Computed values

compound	symmetry	case	method	result	observed
manganese aluminum (MnAl)	Pm-3m	(110) biaxial strain, ε = +0.8%	DFT (LDA)	V/N 12.1 A^3/atom	-
rhombohedral BTO	-	(11-20) biaxial strain, ε = -1.6%	DFT (PBEsol)	calculated Eg 2.07 eV	BaTiO3 (P4mm): band gap = 3.2 eV (undoped)